Calculated properties

Q: What does N12 give for substitutional bromine on the selenium site (Br_Se) in 1T-VSe₂ (P3̄m1, no. 164) (1 in every 18 substituted) (remark: doubtful: it includes the strain energy of another functional's geometry)?
A: The substitutional energy is -0.75 eV.

Q: What does BLYP give for a neutral Bi vacancy in RbMgBi (P4/nmm) (24-atom cell, from the pure elements) (remark: doubtful: it includes the strain energy of another functional's geometry)?
A: The defect formation enthalpy ΔHf is 2.73 eV.

Task: estimate the HSE result for substitutional hafnium on the indium site (Hf_In) in InVO₄-V (1 in every 4 substituted).
Answer: computed energy separation between the highest filled and lowest empty states 1.653 eV, M_tot per cell 1 μB and highest spin magnetic moment among all atomic sites 0.958 μB

Q: What does r²SCAN-L give for Ag₃Ge (P6₃/mmc, no. 194) (remark: doubtful: it includes the strain energy of another functional's geometry)?
A: The E_form is 0.15 eV/atom.

Task: estimate the vdW-DF3-opt1 result for a (010)-oriented Ag₂HgSiS₃Te surface (Cm, no. 8) (7.9 Å thick film) (remark: doubtful: it includes the strain energy of another functional's geometry).
Answer: E_surf 0.38 J/m2

Task: estimate the SOGGA result for the neutral yttrium vacancy (V_Y) (next to 8 Al, 2 Y and 4 Zn) in Y₂ZnAl₃ (Fmmm, no. 69) (36-atom supercell, referenced to the pure elements) (remark: doubtful: it includes the strain energy of another functional's geometry).
Answer: defect formation enthalpy ΔHf 3.56 eV

Q: What does GGA-PBEsol give for CaZrSiGeO₇ (P1, no. 1)?
A: The elastic-constant Debye temperature TD is 537.2 K.

Q: What does r²SCAN give for AgAu₄Sn (C2/m, no. 12)?
A: The Ag–neighbour distance averaged over the 12 closest atoms is 2.963 Å and the Au–neighbour distance averaged over the 12 closest atoms is 2.967 Å.

Q: What does r²SCAN give for the (010) surface of AgSn5 (Cmmm) (7.3 Å film)?
A: The work function Φ is 4.10 eV.

Q: What does optPBE-vdW give for a (110)-oriented PtNi₅ surface (P4/mmm, no. 123) (5.5 Å thick film) (remark: doubtful: it includes the strain energy of another functional's geometry)?
A: The E_surf is 2.14 J/m2.

Q: What does r²SCAN+rVV10 give for Fe substituting for Sn in NbSnS2Se2 (P-3m1) (1 in 4) (remark: doubtful: the run may have ended in a false, metastable or unconverged electronic or spin state)?
A: The substitutional energy is 0.66 eV.

Task: estimate the r²SCAN+D3(BJ) result for a neutral Te vacancy in a sheet of AlGeTe3 (40-atom cell, from the pure elements) (remark: doubtful: it includes the strain energy of another functional's geometry).
Answer: defect formation enthalpy ΔHf 1.08 eV